Computed values

Co$_2$C (space group Pnnm, orthorhombic) by PBEsol+DMFT → largest local d moment surviving at long times in the paramagnet 0.214 μ_B, largest instantaneous d-shell moment m$_{inst}$ 1.450 μ_B, quasiparticle mass renormalization 1.517
YLiS$_2$ (space group I$\bar{4}$2d, tetragonal) by LDA → electron effective mass m* 0.81 m₀
NbAlO$_4$ (space group F$\bar{4}$3m, cubic) by LDA → G$_{Hill}$ 18.98 GPa, VRH-averaged elastic modulus E 53.46 GPa, C11 113.3 GPa, C12 89.10 GPa, C44 25.70 GPa
LiNbO2 (space group R3m) by RPA@r2SCAN → heat of formation -2.54 eV/atom
Ga$_3$Cd (space group P4/mmm, tetragonal) by GGA-PBEsol → heat of formation 0.05 eV/atom
Cr5NiPt2N2 (space group I4/mmm) by r2SCAN+rVV10 (remark: doubtful: it includes the strain energy of another functional's geometry) → Ni$_3$PtN–Cr$_3$PtN mixing energy (Pm$\bar{3}$m endmembers as reference) -109.5 meV/atom
AgP2 (space group P21/c), -1% biaxial strain in the (100) plane by HSE → calculated E$_g$ 1.15 eV
InWHf$_2$ (space group P4/mmm, tetragonal) by AM05 → C13 111.0 GPa, C33 163.8 GPa, C44 87.22 GPa, ν (Hill average) 0.295, longitudinal wave velocity of the polycrystalline aggregate 4.075 km s⁻¹, shear sound speed (polycrystalline) 2.197 km s⁻¹